Computed values

formula & theory & remark & result & expt. \\
\hline
Cr$_3$Si deposited on ZnS(001) & r2SCAN with HSE06 band edges & this method failed a lab check: a barrier's change between two contacts on one III–V crystal; this method failed a lab check: a barrier's change between two nitrides or other such compounds on Si or Ge & electron barrier 0.863 eV; hole barrier 2.50 eV & - \\
PtTe$_2$ contact to HfSe$_2$ monolayer & r2SCAN+rVV10 with HSE06 band edges & this method failed a lab check: a barrier's change between two contacts, against spectra & electron barrier 0.227 eV; hole barrier 0.909 eV & - \\
Ag(111) on a Dy$_2$O$_2$Te(103) substrate & r2SCAN+rVV10 with HSE06 band edges & this method failed a lab check: a barrier's change between two metals on one substrate; 4f levels left out & electron barrier 0.643 eV; hole barrier 1.03 eV & - \\
AuSn(0001) on a cubic ZrO$_2$(111) substrate & r2SCAN+rVV10 with HSE06 band edges & this method failed a lab check: a barrier's change between two metals on one substrate & electron barrier 0.795 eV; hole barrier 4.20 eV & - \\
Pt(110) on a tetragonal BaTiO$_3$(110) substrate, fit 2 & r2SCAN+rVV10 with HSE06 band edges & this method failed a lab check: a barrier's change between two metals on one substrate & electron barrier 0.732 eV; hole barrier 2.55 eV & - \\
monolayer MoSi2N4 on Ag(111) & r2SCAN+rVV10 with HSE06 band edges & this method failed a lab check: a barrier's change between two contacts, against spectra & electron barrier 0.0878 eV; hole barrier 2.29 eV & - \\
Pd(111)/HfO$_2$(210) (polar orthorhombic hafnia structure) interface & r2SCAN+rVV10 with HSE06 band edges & - & electron barrier 3.39 eV & - \\
Ba$_2$Nb$_5$O$_9$(001) on a BAs(100) substrate & r2SCAN+rVV10 with HSE06 band edges & this method failed a lab check: a barrier's change between two metals on one substrate & electron barrier 1.53 eV; hole barrier 0.223 eV & - \\
a-Hf$_2$P$_2$O$_9$/GaN interface & r2SCAN with hybrid band edges & a learned potential made the glass; this method failed a lab check: barrier for electrons & electron barrier 3.42 eV & - \\
Au(111) on a SnS(100) substrate & r2SCAN+rVV10 with HSE06 band edges & this method failed a lab check: a barrier's change between two metals on one substrate & electron barrier 0.713 eV; hole barrier 0.516 eV & - \\
Cr(100) on a LiH(100) substrate & r2SCAN+rVV10 with HSE06 band edges & this method failed a lab check: a barrier's change between two metals on one substrate & electron barrier 0.136 eV; hole barrier 3.83 eV & - \\
Pt on GaAs(110) & r2SCAN with HSE06 band edges & this method failed a lab check: a barrier's change between two contacts on one III–V crystal; this method failed a lab check: a barrier's change between two nitrides or other such compounds on Si or Ge & electron barrier 0.695 eV; hole barrier 0.530 eV & Pt on GaAs: Schottky barrier for electrons = 0.85 eV (clean GaAs surface), Schottky barrier for holes = 0.48 eV (300 K, p-type) \\